Simulation summary

## a free-standing (001) film of 6 cation layers cut from polar orthorhombic (Pca21) ZrO2, polar axis c, 1×2 cell, with 3 × (F⁻ added on the positive face and O replaced by F on the negative face) per 53 Å² cell
r2SCAN+rVV10 results
remark: not checked against measurements
polymorph energy of the bulk from which the slab was cut, measured from the monoclinic (P21/c) bulk: 34.8 meV per cation
vacuum level (VL) offset of the +P face with respect to the −P face: -0.31 eV

## bare Rh(111), Zn atom (in C2H5Zn; bonded to C, and to 3 Rh of the surface) of the adsorbed product of the step ZnEt2 → ZnEt* + Et*, coverage 1.01 per nm²
r2SCAN ΔSCF on r2SCAN+rVV10 geometries results
remark: not checked against measurements; the product may have lower forms
core-level Zn 2p3/2 binding-energy shift (relative to Zn bonded to 2 C in gaseous ZnEt2, after adding the adsorbate-free surface's work function): -2.52 eV
initial-state part of the Zn 2p3/2 shift (relative to Zn bonded to 2 C in gaseous ZnEt2, after adding the adsorbate-free surface's work function): 0.58 eV
final-state (screening) part of the Zn 2p3/2 shift (relative to Zn bonded to 2 C in gaseous ZnEt2, after adding the adsorbate-free surface's work function): -3.10 eV

## Se–Br bond scission on electron attachment to gas-phase SeBr giving Se⁻ and neutral Br
PBE0-D3(BJ)//ωB97X-D3(BJ) results
remark: not checked against measurements
thermodynamic threshold (T = 0 K): 0.45 eV

## gaseous CrO2F2, name: difluorodioxochromium
ωB97M-V without VV10//ωB97X-D3(BJ) results
remark: not checked against measurements
isotropic static electronic polarizability: 5.68 Å³